Crystal & Case & Theory & Remark & Result \\
\hline
bare (111) face of copper & reaction HfCp(NMe2)3 → C11H22HfN3* + H* (by C-H scission; HfCp(NMe2)3 = (cyclopentadienyl)tris(dimethylamido)hafnium) at a full inhibitor layer of CF3COOH (bound by CF3COOH → C2O2F3* + ½ H2; 6.1 per nm²), surface cell area 1.48 nm², p = 10 Pa & transition-state theory on rev-vdW-DF2//r2SCAN+rVV10 & not checked against measurements; a higher saddle may lie on the way; a surface atom is drawn up, over an unknown barrier; an unconfirmed saddle; assumes that the H is carried off; the adsorbed precursor is ionized, so this holds only at about one per cell; the inhibitors move aside, over an unknown barrier; with estimated vibrations & log10 of the net rate per site in s⁻¹, ignoring competing reactions (150 °C) -22.1; log10 of the net rate per site in s⁻¹, ignoring competing reactions (250 °C) -18.4; log10 of the net rate per site in s⁻¹, ignoring competing reactions (350 °C) -15.8 \\
single Re atom on freestanding 1H-WSe$_2$ monolayer with an Se divacancy formed by removing the top and bottom Se atoms of one column & TS for passing through the sheet & r2SCAN+rVV10 & - & distance from the sheet's mid-plane 0.10 Å; Bader charge of Re -0.37 e; Hirshfeld moment of Re 0.41 μB; net spin moment 1 μB; shortest Re-W distance 2.27 Å; shortest Re-Se distance 2.82 Å \\
In-Ga-Zn oxide (amorphous, 4:2:3 metal atomic ratio) & O atom (bonded to 1 In, 1 Ga and 2 Zn; to 1 Ga and 2 Zn without the defect; 2.69 Å from the defect) at interstitial H (charge -1; as a hydroxyl; nearest metals Zn at 2.3 Å, Ga at 2.3 Å, Zn at 2.6 Å, Zn at 2.7 Å and In at 2.7 Å) & HSE06 on r2SCAN geometries & such values missed their lab check; a learned potential made the glass; metals trap two of the electrons, and in HSE06 such forms are almost never as stable as charge +1 & quadrupole coupling C_Q of ¹⁷O 2.34 MHz \\
In-Ga-Zn oxide (amorphous, 1:3:6 metal atomic ratio) & Zn atom (bonded to 4 O; 3.88 Å from the defect) at an O vacancy holding one H (charge -1; as H on metal; the missing O was bonded to 1 Ga and 3 Zn; nearest metals Zn at 1.4 Å, Zn at 1.4 Å, Zn at 1.6 Å, Zn at 3.4 Å and Zn at 3.4 Å) & r2SCAN meta-GGA & such values missed their lab check; a learned potential made the glass; metals trap two of the electrons, and in HSE06 such forms are almost never as stable as charge +1 & quadrupole coupling C_Q of ⁶⁷Zn 19.1 MHz; field-gradient asymmetry η 0.35 \\